As substituting for S in Cu2ZnSiS2Te2 [C2] (1 in 8) was studied in DFT-PBEsol (remark: doubtful), where its substitution energy equals 1.25 eV.
A Nb-for-Ti substitution (NbTi) in orthorhombic AlAuMoTi [Pmmm] (1 out of 8) was studied in DFT-PBEsol, where its substitution energy equals 0.54 eV.
Within DFT (r2SCAN), an In-for-Mg substitution (InMg) (site 2 of 4) in monoclinic ordered Mg0.5Cd0.5Se0.625Te0.375 [Pm] (1 out of 8) is found to have a substitution energy of 2.35 eV.
A Ge-for-As substitution (GeAs) in monoclinic LiSeAsS [Cm] (1 out of 8) was studied in WC (remark: doubtful: it includes the strain energy of another functional's geometry), where its substitution energy equals -0.06 eV.
An In-for-Mg substitution (InMg) in trigonal CuYMgP2 [P3m1] (1 out of 9) was studied in DFT (r2SCAN) (remark: doubtful), where its substitution energy equals 1.82 eV.
A Cu-for-Ti substitution (CuTi) in monoclinic TiS3 [P21/m] (1 out of 8) was studied in rVV10, where its substitution energy equals 5.00 eV.
A Hf-for-Mo substitution (HfMo) in tetragonal ordered W0.5Mo0.5Si [P4mm] (1 out of 8) was studied in r2SCAN+rVV10, where its substitution energy equals 0.59 eV.
A Na-for-La substitution (NaLa) in rhombohedral La2MgGeO6 [R-3] (1 out of 8) was studied in SevenNet-0 (machine-learned potential), where its substitution energy equals 7.17 eV.